Simulation summary

- hydrogenated amorphous SiCN with 39 atomic percent hydrogen (simulated as Si<sub>36</sub>N<sub>22</sub>C<sub>28</sub>H<sub>54</sub>), reaction Si-C + HF → Si-F + H-C of one molecule with one Si-C bond, transition state for one representative 1.89 Å Si–C bond, attacked Si coordinated by 3 N and 1 C, leaving C by 2 H and 2 Si at 107°, 110° and 115° to that bond: r²SCAN+rVV10 (remark: the glass is a bond-switching model) net atomic charge on the attacked Si (Bader) 3.00 e, atoms-in-molecules (AIM) net charge of the leaving carbon -1.11 e, partial charge (Bader) on the molecule's F -0.80 e, net atomic charge of the transferred H from Bader analysis 0.29 e